Calculated properties

I trapped at a vacancy of Ti in TiAlN2 (I41/amd) (I next to 6 N and 3 Ti, one Al atom moved from its own site to a site of Ti, including the vacancy's formation, I taken from HI with release of H2, removed Ti referred to the pure element) was studied in r²SCAN (remark: not checked against measurements), where its E_sol (no ZPE) equals 12.74 eV and its zero-point-corrected energy of solution ΔE_sol equals 12.77 eV. Within r²SCAN, an isolated Rh atom dissolved in sp²-bonded a-BN (charge q = +2, EF − E_VBM = Eg/2, mean of the per-cell minimum-energy sites) (remark: not checked against measurements; the glass is a bond-switching model; the glass settled further in some cells) is found to have a solution energy relative to bulk Rh of 3.39 eV and an incorporation energy relative to an isolated Rh atom of -2.02 eV. Within r²SCAN, I in an interstitial position (I_i) in IrAl (Pm-3m) (ground-state configuration, 2 Al and 4 Ir around I, matrix Al forced out of lattice positions, I supplied by HI with loss of H2) (remark: not checked against measurements; the real crystal is probably full of vacancies, unlike this ideal one; the small cell strains the interstitial, raising its energy) is found to have an E_sol (no ZPE) of 14.45 eV and a zero-point-corrected energy of solution ΔE_sol of 14.48 eV. Zr on the Mo site (Zr_Mo) in Mo3Al (Pm-3n) (Δμi ≤ 0 and vacancy E_f ≥ 0 as the only bounds on the rich limits, no limits from other compounds) was studied in optB86b-vdW on r2SCAN geometries (remark: not checked against measurements), where its Zr impurity formation energy in the Mo-rich limit, referenced to bulk Zr equals 0.20 eV and its Zr impurity formation energy in the Al-rich limit, referenced to bulk Zr equals -0.11 eV. Ir interstitial in a-MgSiO3 (charge q = +1, EF − E_VBM = Eg/2, mean of the per-cell minimum-energy sites) was studied in DD-PBE0 on r2SCAN geometries (remark: not checked against measurements; a learned potential made the glass; the glass settled further in some cells), where its incorporation energy relative to an isolated Ir atom equals -2.76 eV. One Ar atom in Y2Si2O7 in the amorphous state (energetically preferred site in one glass model, centered 2.46 Å from the nearest atom of the unperturbed network, closest approach Ar–O at 2.72 Å) was studied in PBE0-D3(BJ) on r2SCAN+rVV10 geometries (remark: not checked against measurements; a learned potential made the glass; bonds of the glass change), where its energy of solution from the gas phase (negative if energetically favourable) equals 0.72 eV. Within optB86b-vdW on r2SCAN geometries, Cr in an interstitial position (Cr_i) in MoN (Pnma) (remark: not checked against measurements; the perfect host can distort, which makes this less sure) is found to have a solution energy of Cr relative to bulk Cr of 4.07 eV. Within optB86b-vdW on r2SCAN geometries, Bi on Si's site in TiSi2 (Cmcm) (the lowest of the inequivalent sites) (remark: not checked against measurements) is found to have a Bi impurity formation energy, referenced to bulk Bi and bulk Si of 2.86 eV. La on Al's site in Ru2Al3 (I4/mmm) (the lowest of the inequivalent sites) was studied in r²SCAN (remark: not checked against measurements), where its La impurity formation energy, referenced to bulk La and bulk Al equals 3.52 eV. Pd on the Si site (Pd_Si) in Mo3Si (Pm-3n) was studied in RPBE on r2SCAN geometries (remark: not checked against measurements), where its Pd impurity formation energy, referenced to bulk Pd and bulk Si equals 1.42 eV. Within PBE0-D3(BJ) on r2SCAN+rVV10 geometries, one H2 molecule in amorphous WO3 (at one cell's lowest site, centred 2.89 Å from the nearest atom of the undisturbed glass, closest contact H to O 2.65 Å) (remark: not checked against measurements; a learned potential made the glass; its cells are open ones, with large voids) is found to have an energy of solution from the gas phase (negative if energetically favourable) of -0.14 eV. Pd on the Ta site (Pd_Ta) in Ta2AlC (P6_3/mmc) was studied in RPBE on r2SCAN geometries (remark: not checked against measurements), where its Pd impurity formation energy, referenced to bulk Pd and bulk Ta equals 1.73 eV.